We ran DFT-PBE on CsHgMoS4 in F-43m, No. 216 and found that its electronic density of states near the Fermi level (within about 0.2 eV) is 0.607 states/eV per atom. We ran WC on CoAs in P63/mmc and found that its electronic density of states near the Fermi level (within about 0.2 eV) is 0.643 states/eV per atom and its Fermi velocity averaged over the Fermi surface is 4.786 10⁵ m/s. When ZnCdS2 in P4/mmm, No. 123 is calculated with DFT-PBEsol (remark: doubtful), the electronic density of states near the Fermi level (within about 0.2 eV) is 0.134 states/eV per atom. We ran DFT-r2SCAN on Ni2OSe in R-3m, No. 166 and found that its electronic density of states near the Fermi level (within about 0.2 eV) is 0.670 states/eV per atom and its Fermi velocity averaged over the Fermi surface is 3.326 10⁵ m/s. When Ti2NbMo3 in Cmmm, No. 65 (biaxially strained by -2.4% in the (001) plane) is calculated with DFT-PBE, the electronic density of states near the Fermi level (within about 0.2 eV) is 1.151 states/eV per atom. We ran optB88-vdW on Ga4N3As in P3m1, No. 156 (uniaxially strained by +1.5% along [1-100]) and found that its electronic density of states near the Fermi level (within about 0.2 eV) is 0.108 states/eV per atom. When AgPd in P3m1 (+2.4% biaxial strain in the (11-20) plane) is calculated with MS2, the electronic density of states near the Fermi level (within about 0.2 eV) is 0.751 states/eV per atom and the Fermi velocity averaged over the Fermi surface is 4.449 10⁵ m/s. We ran DFT (LDA) on fcc Ti and found that its electronic density of states near the Fermi level (within about 0.2 eV) is 1.570 states/eV per atom, its Fermi velocity averaged over the Fermi surface is 3.792 10⁵ m/s, its modulus of rigidity (Hill average) is 32.90 GPa, its E_Hill is 90.74 GPa, its second-order elastic constant C11 is 146.3 GPa and its second-order elastic constant C12 is 114.6 GPa. Experimentally, Ti (hcp, P63/mmc) has a Young's modulus of 116 GPa. Experimentally, Ti (phase not stated) has a shear modulus of 44 GPa (listed as C44 of isotropic polycrystal). We ran DFT (LDA) on Ni4Ti3Al in Im-3m, No. 229 and found that its electronic density of states near the Fermi level (within about 0.2 eV) is 1.185 states/eV per atom. When Heusler LiPd2Ga is calculated with DFT-r2SCAN, the electronic density of states near the Fermi level (within about 0.2 eV) is 0.422 states/eV per atom and the Fermi velocity averaged over the Fermi surface is 6.703 10⁵ m/s. We ran WC on CoNiGeSi in Pmm2, No. 25 (biaxially strained by -2.4% in the (010) plane) and found that its electronic density of states near the Fermi level (within about 0.2 eV) is 0.496 states/eV per atom and its Fermi velocity averaged over the Fermi surface is 3.241 10⁵ m/s. When YAgMg in P-62m (on the lattice of YAgGe) is calculated with DFT-r2SCAN, the electronic density of states near the Fermi level (within about 0.2 eV) is 0.879 states/eV per atom. We ran DFT-PBEsol on Zr2CoCu in Pm, No. 6 (uniaxial strain ∥ [001]: +1.5%, transverse dimensions constant) and found that its electronic density of states near the Fermi level (within about 0.2 eV) is 0.913 states/eV per atom and its Fermi velocity averaged over the Fermi surface is 2.238 10⁵ m/s. When 211 MAX phase Nb2CAl is calculated with WC, the electronic density of states near the Fermi level (within about 0.2 eV) is 0.403 states/eV per atom. We ran MS2 on Cd3SnS4 in R-3m, No. 166 (constrained to the Cd3GeS4 lattice) and found that its electronic density of states near the Fermi level (within about 0.2 eV) is 0.144 states/eV per atom. When CrSe2 in P-3m1, No. 164 (uniaxially strained by +1% along [11-20]) is calculated with DFT (LDA), the electronic density of states near the Fermi level (within about 0.2 eV) is 0.629 states/eV per atom, the Fermi velocity averaged over the Fermi surface is 3.530 10⁵ m/s, the degree of spin polarisation around EF is 67.83 % and the maximum site-projected spin moment is 2.687 μ_B. When RbNb2O5 in Cmmm (-0.75% biaxial strain in the (001) plane) is calculated with rev-vdW-DF2, the electronic density of states near the Fermi level (within about 0.2 eV) is 0.207 states/eV per atom, the elastic strain energy is 1.949 meV per atom and the average in-plane stress (tensile positive) is -3.307 GPa. We ran DFT-PBEsol on CaNi2Si2 in I4/mmm and found that its electronic density of states near the Fermi level (within about 0.2 eV) is 0.578 states/eV per atom, its direction-averaged Drude plasma frequency is 5.458 eV, its unscreened plasma energy in the basal plane is 5.453 eV, its c-axis unscreened plasma energy is 5.467 eV, its mean ρ0 × λ over crystal directions is 9.340 10⁻¹⁶ Ω m² and its ρλ perpendicular to the c-axis is 8.724 10⁻¹⁶ Ω m². When Co6Pd in C2/m, No. 12 (biaxially strained by +2.4% in the (001) plane) is calculated with DFT-PBEsol, the electronic density of states near the Fermi level (within about 0.2 eV) is 1.082 states/eV per atom, the degree of spin polarisation around EF is -73.78 %, the maximum site-projected spin moment is 1.728 μ_B and the average in-plane stress (tensile positive) is 6.984 GPa. When MnPtNi6 in P4/mmm is calculated with vdW-DF-C09, the electronic density of states near the Fermi level (within about 0.2 eV) is 1.581 states/eV per atom, the degree of spin polarisation around EF is -28.86 % and the maximum site-projected spin moment is 3.033 μ_B. When InAs in P4/mmm is calculated with DFT-r2SCAN (remark: doubtful), the electronic density of states near the Fermi level (within about 0.2 eV) is 0.413 states/eV per atom and the Fermi velocity averaged over the Fermi surface is 12.52 10⁵ m/s. When TiTa in Cmmm (-1.5% uniaxial strain along [100]) is calculated with DFT-PBE, the electronic density of states near the Fermi level (within about 0.2 eV) is 1.679 states/eV per atom and the Fermi velocity averaged over the Fermi surface is 3.667 10⁵ m/s. When TaNbC2 in P-3m1, No. 164 is calculated with DFT-r2SCAN, the electronic density of states near the Fermi level (within about 0.2 eV) is 0.376 states/eV per atom and the Fermi velocity averaged over the Fermi surface is 4.792 10⁵ m/s. When KVOS in Pmm2, No. 25 (constrained to the KVOSe lattice) is calculated with DFT-r2SCAN, the electronic density of states near the Fermi level (within about 0.2 eV) is 0.221 states/eV per atom, the Fermi velocity averaged over the Fermi surface is 2.587 10⁵ m/s, the degree of spin polarisation around EF is 100 % and the maximum site-projected spin moment is 1.908 μ_B. We ran DFT-PBEsol on TiTaO4 in P-4m2, No. 115 (at a pressure of 12 GPa) and found that its electronic density of states near the Fermi level (within about 0.2 eV) is 0.728 states/eV per atom, its degree of spin polarisation around EF is 79.65 % and its maximum site-projected spin moment is 0.650 μ_B. When Lu2SiGe in Pmn21, No. 31 (constrained to the Ce2SiGe lattice) is calculated with DFT (LDA), the electronic density of states near the Fermi level (within about 0.2 eV) is 0.457 states/eV per atom. We ran WC on CsCl-type AgLi in Pm-3m and found that its electronic density of states near the Fermi level (within about 0.2 eV) is 0.292 states/eV per atom and its Fermi velocity averaged over the Fermi surface is 10.21 10⁵ m/s. When TlBi2 in P6/mmm, No. 191 is calculated with revTPSS, the electronic density of states near the Fermi level (within about 0.2 eV) is 0.472 states/eV per atom and the Fermi velocity averaged over the Fermi surface is 10.66 10⁵ m/s. When CrCo2Al in Fm-3m, No. 225 (under biaxial strain of +1.5% in the (111) plane, other dimensions fixed) is calculated with DFT-PBEsol, the electronic density of states near the Fermi level (within about 0.2 eV) is 0.990 states/eV per atom, the Fermi velocity averaged over the Fermi surface is 1.250 10⁵ m/s, the degree of spin polarisation around EF is 99.11 %, the maximum site-projected spin moment is 1.516 μ_B and the average in-plane stress (tensile positive) is 7.555 GPa. We ran DFT-PBEsol on ReRu3 in P63/mmc, No. 194 (under biaxial strain of +2.25% in the (10-10) plane, other dimensions fixed) and found that its electronic density of states near the Fermi level (within about 0.2 eV) is 0.755 states/eV per atom, its elastic strain energy is 35.51 meV per atom and its average in-plane stress (tensile positive) is 17.79 GPa. When WVS4 in P-6m2, No. 187 is calculated with PBE+D3(BJ), the electronic density of states near the Fermi level (within about 0.2 eV) is 0.308 states/eV per atom, the degree of spin polarisation around EF is -37.02 % and the maximum site-projected spin moment is 0.691 μ_B. When MgAuF3 in Pm-3m, No. 221 (constrained to the MgHgF3 lattice) is calculated with DFT-PBEsol, the electronic density of states near the Fermi level (within about 0.2 eV) is 0.756 states/eV per atom.